According to r²SCAN, a (112̄0) slab of SrAgAs (space group P6₃/mmc, no. 194) (8.9 Å slab) has an ionization potential (IP) of 3.7 eV.